DFT results

* tetragonal scheelite bismuth vanadate, Ir-for-vanadium substitution (Ir(V)), 1 of 4 replaced: DFT-r2SCAN avg. dopant–NN distance (4 neighbors) 1.925 Å
* CuGa2AsTe2 (#119): DFT-r2SCAN average volume per atom 26 A^3/atom